Simulation summary

According to r2SCAN meta-GGA, KNpO2(NO3)3 (C2/c) has an elastic tensor component C44 of 3.6 GPa, an elastic tensor component C55 of 7.3 GPa, an elastic tensor component C66 of 3.8 GPa, an elastic tensor component C15 of -4.6 GPa, an elastic tensor component C25 of -1.2 GPa and an elastic tensor component C35 of 2.2 GPa.